compound, symmetry, case, functional, result
ScSbSe2, Pnma, no spin, r2SCAN+rVV10, E_f -1.23 eV/atom
titanium chromium gallium carbide Ti₂Cr₂GaC₃, P6₃/mmc, -, r2SCAN, bulk elastic modulus 183 GPa